Ca₂ZnGa (space group Fm3̄m) (constrained to the Ca₂AuGa lattice) was studied in PBEsol, where its density of states within about 0.2 eV of the Fermi level equals 0.557 states/eV per atom, its mean Fermi velocity equals 6.698 10⁵ m/s, its Drude plasma energy (mean over directions) equals 5.413 eV and its resistivity times mean free path, ρλ (mean over directions) equals 12.54 10⁻¹⁶ Ω m².

Within HSE06, orthorhombic perovskite potassium niobium oxide (ε_biax = +2.4% in the (001) plane, all other strains zero) is found to have a calculated smallest direct gap of 4.351 eV.